DFT results

monoclinic AlMoO<sub>3</sub> [C2/c, monoclinic] was studied in Boltzmann equation in r2SCAN+U, where its proportion of κ<sub>lat</sub> due to intermode phonon tunnelling at 300 K (Boltzmann transport, r²SCAN+U) equals 1.32 % and its mean relative phonon linewidth at 300 K (r2SCAN+U) equals 0.7 %.

Within Boltzmann equation in r2SCAN+U, orthorhombic FeSbO<sub>4</sub> [Cmmm, orthorhombic] is found to have a proportion of κ<sub>lat</sub> due to intermode phonon tunnelling at 300 K (Boltzmann transport, r²SCAN+U) of 1.00 % and a mean fractional linewidth ⟨Γ/ω⟩ at T = 300 K from the r2SCAN+U phonon Boltzmann equation of 1.00 %.

Within Boltzmann equation in r2SCAN+U, SrCaNi(PO4)2 [P-1] is found to have a proportion of κ<sub>lat</sub> due to intermode phonon tunnelling at 300 K (Boltzmann transport, r²SCAN+U) of 22.00 % and a mean fractional linewidth ⟨Γ/ω⟩ at T = 300 K from the r2SCAN+U phonon Boltzmann equation of 3.20 %.

triclinic Tl<sub>2</sub>Cu<sub>3</sub>(SeO<sub>3</sub>)<sub>6</sub> [P-1, triclinic] was studied in Boltzmann equation in r2SCAN+U, where its proportion of κ<sub>lat</sub> due to intermode phonon tunnelling at 300 K (Boltzmann transport, r²SCAN+U) equals 22.00 % and its mean relative phonon linewidth at 300 K (r2SCAN+U) equals 3.4 %.

tetragonal FeCrTeO<sub>6</sub> [P4<sub>2</sub>nm, tetragonal] was studied in Boltzmann equation in r2SCAN+U, where its proportion of κ<sub>lat</sub> due to intermode phonon tunnelling at 300 K (Boltzmann transport, r²SCAN+U) equals 1.35 % and its mean relative phonon linewidth at 300 K (r2SCAN+U) equals 0.8 %.

Within Boltzmann equation in r2SCAN+U, tetragonal Li<sub>2</sub>MnF<sub>6</sub> [P4<sub>2</sub>/mnm, tetragonal] is found to have a proportion of κ<sub>lat</sub> due to intermode phonon tunnelling at 300 K (Boltzmann transport, r²SCAN+U) of 13.67 % and a mean fractional linewidth ⟨Γ/ω⟩ at T = 300 K from the r2SCAN+U phonon Boltzmann equation of 4.87 %.

Within Boltzmann equation in r2SCAN+U, CoP2O6 [C2/c] is found to have a proportion of κ<sub>lat</sub> due to intermode phonon tunnelling at 300 K (Boltzmann transport, r²SCAN+U) of 31.22 % and a mean fractional linewidth ⟨Γ/ω⟩ at T = 300 K from the r2SCAN+U phonon Boltzmann equation of 4.30 %.

Within Boltzmann equation in r2SCAN+U, triclinic CrTi<sub>2</sub>O<sub>5</sub> [P-1, triclinic] is found to have a proportion of κ<sub>lat</sub> due to intermode phonon tunnelling at 300 K (Boltzmann transport, r²SCAN+U) of 3.63 % and a mean relative phonon linewidth at 300 K (r2SCAN+U) of 1.1 %.